Compound  Space group  System  Method  Result
CrNi5  P4/mmm  (101) face, film thickness 9.5 Å  HSE06  D(E) averaged from about 0.2 eV below to about 0.2 eV above EF 0.350 states/eV per atom; largest on-site spin moment 3.391 Bohr magnetons
LaNiCu2  R3m  (11-20) face, film thickness 8.2 Å  optB86b-vdW  D(E) averaged from about 0.2 eV below to about 0.2 eV above EF 0.651 states/eV per atom
TiMo  Pmmn  (100) face, film thickness 6.6 Å  HISS  D(E) averaged from about 0.2 eV below to about 0.2 eV above EF 0.901 states/eV per atom
YMnSiN  -  slab cut parallel to the (100) plane, around 7 Å in thickness, indices relative to the ordered structure's axes, outermost Mn exchanged for Co  LDA  D(E) averaged from about 0.2 eV below to about 0.2 eV above EF 0.395 states/eV per atom; spin polarisation of the electronic states near the Fermi level -2.05 %; largest on-site spin moment 1.972 Bohr magnetons